First-principles data

Q: What does r2SCAN+rVV10 give for the (010) surface of NiCu5 (Amm2) (3.8 Å film)?
A: The work function is 4.56 eV.

Q: What does PBEsol give for a neutral Ti antisite on the Ge site (TiGe) in Ti₃Ge (Pm3̄n) (germanium-rich, 32 atoms/cell)?
A: The formation energy is 2.54 eV.

Q: What does OFR2 give for Mn5Si3-type Zr₅Si₃ (P6₃/mcm)?
A: The density of states within about 0.4 eV of the Fermi level is 0.497 states/eV per atom.

Task: estimate the r2SCAN result for a Zn substitutional on Bi (ZnBi) in rhombohedral FeBiO₃ (R3c) (on 1 of 6 sublattice sites).
Answer: substitution energy 1.16 eV

Q: What does GFN1-xTB (tight binding) give for a Ta substitutional on Zr (TaZr) (site 2 of 2) in MoWZr₂S₈ (Pm) (on 1 of 8 sublattice sites)?
A: The density of states within about 0.4 eV of the Fermi level is 0.535 states/eV per atom.

Q: What does PBEsol give for a neutral vacancy on the Br sublattice (VBr) in FeNaCs₂Br₆ (I4/mmm) (supercell of 30 atoms) (remark: not the ground state)?
A: The net spin moment of the cell is 14 μB and the largest spin moment on one atom is 3.755 μB.

Task: estimate the LDA result for the (100) surface of SiSn (Pmna) (6.3 Å film, hydrogen-capped).
Answer: electron affinity 3.59 eV

Q: What does PBEsol give for a (110) slab of SnVS₄ (Imma) (film thickness 7.4 Å)?
A: The work function is 5.62 eV.